Simulation summary

Within LAK on r2SCAN geometries, a Ga atom (bonded to 4 O at 1.83 to 1.88 Å) in amorphous InGaZnO4 (cooled at 3 K/ps) (defect-free, quenched sample 5) (remark: such values missed their lab check; a learned potential made the glass) is found to have a quadrupole coupling C_Q of ⁷¹Ga of 12.2 MHz.